Simulation summary

r2SCAN+SOC gives VW₃N₄ in Imm2 a ΔE_f of -0.5 eV atom⁻¹.
DFT (PBEsol) gives Ir₄PtAl₅ in P4/mmm a ΔE_f of -0.9 eV atom⁻¹.